| Crystal | Space group | Functional | Density of states at the Fermi energy [per eV per atom] |
|---|---|---|---|
| LaYGeSe | R3m, #160 | r2SCAN+rVV10 | 0.14 |